DFT results

Formula & Symmetry & Case & Method & Remark & Result & measured \\
\hline
CaMg$_{2}$AsSb(11$\bar{2}$0) surface & No. 156 & 6.7 Å film & LDA & - & electron affinity χ 3.93 eV & - \\
MoPd$_{5}$ & - & (10$\bar{1}$0)-cut slab, about 8 Å thick ({11-20} on the underlying hexagonal axes), with Ag for the outermost Pd & PBEsol & - & average nearest-neighbor distance 2.661 Å; distance between the outermost atomic planes 7.156 Å; substituent–host nearest-neighbor distance in the film 2.672 Å & - \\
LaOH & No. 166 & - & TASK & - & theoretical E$_{g}$ 4.52 eV & - \\
Zn$_{6}$S$_{3}$SeTe$_{2}$ & No. 1 & As$_{\mathrm{S}}$ (site 1 of 3), 1 in 6 & PET-OMat-S (machine-learned potential) & - & substitution energy 1.58 eV & - \\
InCoTiSe$_{3}$ & No. 11 & Vac$_{\mathrm{In}}$ (q = 0), 36-atom cell & HSE06 & - & mean density of states in a window of roughly ±0.4 eV centred on E$_{F}$ 0.132 states/eV per atom; spin polarisation near the Fermi level 15.09 %; total magnetization of the cell 11.36 μB; largest local magnetic moment (spin contribution) 1.958 μB & - \\
hexagonal triuranium octaoxide & - & - & HISS & - & theoretical occupied-unoccupied gap 0.000 eV; largest local magnetic moment (spin contribution) 0.591 μB & - \\
Lu$_{5}$Si$_{3}$ & No. 193 & Vac$_{\mathrm{Lu}}$ (q = 0) (8-fold site), 32-atom cell, Lu-rich & HSE06 & doubtful: it includes the strain energy of another functional's geometry & E$_{f}$ 2.19 eV & - \\
AuAg3In & R3m & (11-20) surface, 5.9 Å film & r2SCAN & - & average nearest-neighbor distance 2.770 Å; z$_{max}$ − z$_{min}$ of the slab's atomic positions 5.427 Å; minimum nearest-neighbour distance 2.675 Å & - \\
zinc-blende indium phosphide & - & Lu$_{\mathrm{In}}$, 1 in 16 & HSE06 & - & theoretical max. energy gap near E$_{F}$ 1.566 eV; theoretical occupied-unoccupied gap 1.566 eV & undoped InP (sphalerite, F-43m): band gap 1.35 eV (at Γ) \\
NbSeBr3 & P2/c & neutral Br vacancy (site 3 of 3), 40-atom cell, from the pure elements & r2SCAN+D3(BJ) & - & E$_{f}$ 2.45 eV & - \\
WFePt$_{2}$(110) surface & No. 123 & 3.8 Å film & r2SCAN & - & surface energy γ 2.48 J/m^2 & - \\
AcSCl & No. 216 & I$_{\mathrm{Cl}}$, 1 in 16 & r2SCANh & - & theoretical max. energy gap near E$_{F}$ 4.277 eV; theoretical occupied-unoccupied gap 4.277 eV & - \\
Ga5AlAsSb5 & P3m1 & In substituting for Ga (site 2 of 5), 1 in 15 & r2SCAN & - & substitution energy 0.13 eV & - \\
calcium carbonate (CaCO$_{3}$) & No. 2 & (001) surface, 18.7 Å film & LDA & - & electron affinity χ 1.57 eV & - \\
La$_{2}$LuScO$_{6}$(11$\bar{2}$0) surface & No. 156 & 7.4 Å film & r2SCAN & - & electron affinity χ 0.89 eV & - \\
Na$_{2}$CdBr$_{3}$Cl & No. 38 & - & PBEsol & - & average volume per atom 28.1 A^3/atom & - \\